First-principles data

With hybrid DFT (HSE06), we obtain for the Σ83 (119)[1-10] symmetric tilt grain boundary in diamond-cubic Si (remark: from thin grains and few k-points, so it can be tenths of an eV off; a lower structure may exist; may depend on the cell's size) a calculated gap energy E_g of 1.44 eV, a highest occupied eigenvalue relative to the bulk VBM of -0.12 eV and a lowest empty level relative to the bulk CBM of 0.18 eV.
With HSE06 on r²SCAN geometries, we obtain for ordered Ga-for-Al substitution (1 per 6 Al sites) in AlN [P6_3mc] (WZ structure, P31m Al5GaN6 cell, charge state q = 0, tension ∥ [0001], other σ_ij = 0) (remark: on a coarse k-mesh that may miss the band edges) a band gap at the r2SCAN peak stress (highest occupied to lowest unoccupied level, zero if the solute adds carriers) of 3.35 eV.
With HSE06 on r²SCAN geometries, we obtain for C [Fd-3m] (sheared along [1-10] on (111), cell otherwise free to relax) (remark: on a coarse k-mesh that may miss the band edges) a band-gap energy at the highest point of the r2SCAN stress–strain curve of 0.00 eV.
With DFT (r2SCAN), we obtain for the Σ13 (320)[001] symmetric tilt grain boundary in diamond-cubic Ge (remark: from thin grains and few k-points, so it can be tenths of an eV off) a calculated gap energy E_g of 0.15 eV.
Calculations on Al2O3 [R-3c] (corundum phase, under uniaxial tensile stress in the [2-1-10] direction) with DFT (r2SCAN) (remark: past the first instability in r2SCAN; on a coarse k-mesh that may miss the band edges) yield a band-gap energy at the highest point of the r2SCAN stress–strain curve of 4.80 eV.